DFT results

At the r2SCAN level, BeTe (F-43m) (in shear on (111) along [1-10], other stresses relaxed) shows a length of the most stretched Be–Te bond at 0% shear strain of 2.452 Å, a length of the most stretched Be–Te bond at 1.4% shear strain of 2.452 Å, a length of the most stretched Be–Te bond at 3.5% shear strain of 2.454 Å, a length of the most stretched Be–Te bond at 7% shear strain of 2.459 Å, a length of the most stretched Be–Te bond at 10.5% shear strain of 2.467 Å and a length of the most stretched Be–Te bond at 14% shear strain of 2.478 Å.